Computed values

Pb3Sn3Se2S4 (P1); HSE06 (remark: doubtful: it includes the strain energy of another functional's geometry); energy relative to the composition-weighted average of PbSnSe2 and PbSnS2 in their R3m forms: 3.633 meV/atom